## CoPdNi2 (R3m)
PBEsol+DMFT results
largest long-lived d-shell local moment in the paramagnetic state: 1.190 Bohr magnetons
highest instantaneous on-site magnetic moment of the d electrons: 1.756 Bohr magnetons
m*/m_band: 2.584

## BeAg2SiTe4 (I-4), Fe substituting for Si, 1 in 4
r²SCAN+rVV10 results
substitution energy E_sub: 0.78 eV

## VIr5 (Cmmm), (100) surface, 3.8 Å film
r²SCAN+SOC results
work function φ: 5.23 eV

## SnZrCa2S6(0 1 0) surface (P21/c, No. 14), 7.0-Å-thick slab
PBE0@PBE results
valence band maximum below the vacuum level: 6.87 eV

## Tl3K2RbI6 (C2/m, No. 12)
HSE06 results
ΔEf: -1.24 eV/atom

## Sn2Ag3Au4(1 0 0) surface (C2/m, No. 12), 17.5-Å-thick slab
SG4 results
work function φ: 4.26 eV

## Sn2O3, two-dimensional structure
r²SCAN results
conduction band minimum below the vacuum level: 3.23 eV

## BaCuSn (C2/m)
PBEsol results
min. internuclear distance: 2.564 angstrom

## La2OS2(0 1 0) surface (Cmc21, No. 36), 22.9-Å-thick slab
r²SCAN results
specific surface energy: 0.88 J m⁻²

## AlGaNiRu (Pmmm, No. 47), Sn_Al, site fraction 1/8
r²SCAN+SOC results
near-Fermi-level density of states (DOS, window half-width ≈ 0.4 eV): 0.345 states/eV per atom

## VNbTa4N6 (P-6, No. 174), neutral vanadium on the Ta site (site 1 of 3), 36-atom supercell
HSE06 results
near-Fermi-level density of states (DOS, window half-width ≈ 0.4 eV): 0.111 states/eV per atom

## TlTe (C2/c, No. 15), Cd_Tl, site fraction 1/16
r²SCAN results
substitution energy E_sub: -0.14 eV